DFT results

At the MACE-MPA-0 (machine-learned potential) level, A15 V3Pt (Pm-3n) shows an E_form of -0.43 eV/atom.
According to PW91, TiAl intermetallic (P-3m1) has an E_form of -0.16 eV/atom. When TiAl (P4/mmm) is measured, the formation enthalpy is -75 kJ/mol (298 K).
At the PET-MAD-S 1.6 (machine-learned potential) level, Mo2NP (P-6m2) shows an E_form of -0.45 eV/atom.
At the PBEsol level, ScInN2 (R-3m) shows an E_form of -0.95 eV/atom.
At the PBEsol level, RbS3Cl (R3m) shows an E_form of -0.39 eV/atom.
At the MACE-MPA-0 (machine-learned potential) level, L10 NiCu shows an E_form of 0.05 eV/atom.
According to LDA, ordered InSb0.75As0.25 (P-43m) (remark: doubtful: it includes the strain energy of another functional's geometry) has an E_form of -0.11 eV/atom.
According to r2SCAN, KTcS4 (I41/a) has an E_form of -0.59 eV/atom.